DFT results

With vdW-DF3-opt2, we obtain for Ga2In2P3As [I-4m2] (remark: doubtful: it includes the strain energy of another functional's geometry) an energy relative to the Cmm2 order of 12.52 meV/atom.
Calculations on Cu3VSe2Te2 [R3m] with HSE06 yield an energy relative to the Cmm2 order of 4.101 meV/atom.